## 3-atom Ag cluster on H-covered Si(100)-(2×1), each dimer atom bearing one H, lowest form found, unreacted with the surface
rev-vdW-DF2 results
remark: the same calculation in r2SCAN+rVV10 missed its lab check
binding energy per atom against isolated adatoms (positive if bound): 0.42 eV
energy to detach one atom as an isolated adatom: 0.45 eV
energy per atom relative to the bulk metal: 1.35 eV
binding energy per atom against free atoms (positive if bound): 1.42 eV

## supported Ru6 cluster on CH3-modified SiO2(101) (α-cristobalite phase, Si-CH3 density 4.9 nm⁻²), lowest form found, unreacted with the surface
GGA-PBEsol results
remark: the same calculation in r2SCAN+rVV10 missed its lab check; rests on an intact structure that is metastable against reacting with the surface
binding energy per atom against isolated adatoms (positive if bound): 2.90 eV
energy to detach one atom as an isolated adatom: 3.65 eV
energy to split into adsorbed clusters of 4 and 2 atoms: 6.27 eV
energy to split into adsorbed clusters of 3 and 3 atoms: 6.86 eV

## Zn_5 cluster on the bare TiN(111) surface with Ti as the outermost layer, lowest form found, unreacted with the surface
GGA-PBEsol results
remark: the same calculation in r2SCAN+rVV10 missed its lab check; includes a change of the slab's own moment; a larger cell may hold a lower, longer shape; the slab's magnetism may be an artefact
binding energy per atom against isolated adatoms (positive if bound): 0.21 eV
energy per atom relative to the bulk metal: -0.50 eV
binding energy per atom against free atoms (positive if bound): 2.09 eV
energy to split into adsorbed clusters of 3 and 2 atoms: 0.55 eV

## α-Al2O3(0001)-supported Ag_5 cluster (bare support), lowest form found, unreacted with the surface
GGA-PBEsol results
remark: the same calculation in r2SCAN+rVV10 missed its lab check; the flat form isn't level
binding energy per atom against isolated adatoms (positive if bound): 1.31 eV
energy to detach one atom as an isolated adatom: 1.28 eV
energy per atom relative to the bulk metal: 1.11 eV
binding energy per atom against free atoms (positive if bound): 1.98 eV
energy to split into adsorbed clusters of 3 and 2 atoms: 1.24 eV